Computed values

formula & space group & case & functional & remark & γ_surf [J/m2] \\
\hline
tetragonal NaSr2NdTi4O12 & #111 & (103)-oriented surface & r2SCAN+rVV10 & - & 1.52 \\
monoclinic AuGaTeS & #9 & (021)-oriented surface & r2SCAN+rVV10 & may be polar & 0.55 \\
orthorhombic Zr3SiC & #63 & (001)-oriented surface & r²SCAN & - & 2.18 \\
pirquitasite (silver zinc tin sulfide) & #82 & (103)-oriented surface & r²SCAN & - & 0.54 \\
MgCu2 & P63/mmc & (11-23) surface & r²SCAN & - & 1.45 \\
orthorhombic potassium niobate & #38 & (100)-oriented surface & r2SCAN+rVV10 & - & 1.12 \\
orthorhombic Mg2CdTeSe2 & #36 & (010)-oriented surface & r2SCAN+rVV10 & - & 0.50 \\
hexagonal Dy2NiAs2 & #194 & (11-28)-oriented surface, ISPIN = 1 & r²SCAN & - & 1.23 \\
Tc2Fe3Ga3 & Immm & (112) surface & r²SCAN & - & 1.62 \\
L12 MnPd3 & - & (221)-oriented surface & r²SCAN & - & 1.68 \\
orthorhombic HgCdPCl & #51 & (001)-oriented surface & r2SCAN+rVV10 & - & 0.21 \\
cubic MgCu4In & #216 & (110)-oriented surface & r²SCAN & - & 1.39 \\